DFT results

| crystal | space group | case | method | density of states within about 0.4 eV of the Fermi level [states/eV per atom] |
|---|---|---|---|---|
| Ti6Zn2AlIn3 | I4mm | - | r2SCAN+SOC | 0.833 |
| MoTaC2 | #174 | fixed TaNbC2 cell | DFT-PBEsol | 0.401 |
| LuScN2 | P3m1 | - | optB88-vdW | 0.041 |
| Pd3Mg2Si | #166 | - | optB88-vdW | 0.268 |